DFT results

Ta2O5 (Pmmn) / PBE / formation energy from the elements -2.8 eV per atom [lab value: Ta2O5 (phase not stated): formation enthalpy = -489 kcal/mol (298 K)]